Calculated properties

We ran ωB97M-V//ωB97X-D3(BJ) on the gas-phase ion-pair formation e⁻ + AcOtBu → OtBu⁻ + CH3CO⁺ + e⁻ (parent molecule: tert-butyl acetate) (remark: not checked against measurements) and found that its 0 K thermochemical threshold energy is 9.33 eV.

We ran PBE0-D3(BJ)//ωB97X-D3(BJ) on the gas-phase ion-pair formation e⁻ + YH(OMe)2 → Y(OMe)2⁺ + H⁻ + e⁻ (remark: not checked against measurements) and found that its 0 K thermochemical threshold energy is 7.64 eV.

When the TeI + I⁺ + 2e⁻ channel in the electron ionization of gas-phase TeI2 is calculated with r2SCAN-D4//ωB97X-D3(BJ) (remark: not checked against measurements), the 0 K thermochemical threshold energy is 11.89 eV.

When dissociative electron attachment to gas-phase SiHClBrI yielding SiHClBr⁻ + I is calculated with CCSD(T)//ωB97X-D3(BJ) (remark: not checked against measurements), the 0 K thermochemical threshold energy is 0.60 eV.